Calculated properties

| compound | system | theory | remark | result |
|---|---|---|---|---|
| O vacancy near the interface of orthorhombic Hf0.5Zr0.5O2(100) on amorphous Al2O3 | 0.1 Å from interface 2 in a-Al2O3, coordinated by 2 Al, 1 Hf and 1 Zr | HISS | one site in one model; a metastable level in HSE06; the same calculation in HSE06 missed its lab check | E(+1/0) − Ev, orthorhombic Hf0.5Zr0.5O2 4.79 eV |
| V_O–S pair near the orthorhombic Hf0.5Zr0.5O2(100)/amorphous SiO2 heterointerface | d = 0.7 Å from interface 1, in the o-Hf0.5Zr0.5O2 region | r2SCAN | one site in one model; a metastable level in HSE06; the defect moves or rebonds away from this site; includes a wider rearrangement of the stack; the same calculation in HSE06 missed its lab check | E(+6/+5) − Ev, orthorhombic Hf0.5Zr0.5O2 2.33 eV; E(+5/+4) − Ev, orthorhombic Hf0.5Zr0.5O2 0.49 eV |